Calculated properties

Task: estimate the PBEsol on HSE06 geometries result for the Va_{Hf} defect in monoclinic HfO2 in P21/c (charge -1, spin 1/2, about C1 symmetry, nucleus: Hf with 7 O at 2.04 to 2.36 Å, 3.3 Å from the atom with the most spin) (remark: the state is in doubt; the isotropic part lacks core polarization).
Answer: isotropic hyperfine coupling constant of ¹⁷⁷Hf -3.69 MHz and b(¹⁷⁷Hf) in A∥ = a + 2b 0.19 MHz